- O(2×2)/Ru(0001) surface with hcp-site O at 1/4 ML coverage, Cl atom (bonded to Si, and to Ru of the surface) of intact adsorbed SiMe2Cl2, coverage 0.99 per nm²: r²SCAN on r²SCAN+rVV10 geometries (remark: at best metastable, as a reacted form is lower) Bader charge of Cl (ground state) -0.71 e, Bader charge of Cl (with the core hole, counting its charge) -0.10 e, adsorbate's gain of Bader electrons with the core hole (which overstates the charge transfer) 0.35
- pristine (0001) facet of β-phase Si₃N₄, Cl atom (bonded to Si) of intact adsorbed SiCl4, coverage 0.67 per nm²: r²SCAN on r²SCAN+rVV10 geometries (remark: the surface is metastable, as it has a lower form; at best metastable, as a reacted form is lower) Bader charge of Cl (ground state) -0.69 e
- clean (110) surface of RuAl, Cl atom (in Cl3Nb; bonded to Nb; Cl-Nb 2.31 Å) of reacted NbCl5 (split into Cl3Nb (on Al and Ru) and 2 × Cl (on Al and Ru)), coverage 1.00 per nm²: r²SCAN on r²SCAN+rVV10 geometries (remark: other products may be lower) Bader charge of Cl (ground state) -0.56 e, Bader charge of Cl (with the core hole, counting its charge) 0.02 e, adsorbate's gain of Bader electrons with the core hole (which overstates the charge transfer) 0.79
- (2×1)-reconstructed Si(100) surface with each dimer atom capped by one Cl, Cl atom (bonded to Si of the surface; Cl-surface Si 2.07 Å) of reacted Cl2 (split into 2 × Cl (on Si)), coverage 0.85 per nm²: r²SCAN on r²SCAN+rVV10 geometries (remark: other products may be lower) Bader charge of Cl (ground state) -0.73 e, Bader charge of Cl (with the core hole, counting its charge) -0.05 e, adsorbate's gain of Bader electrons with the core hole (which overstates the charge transfer) 0.30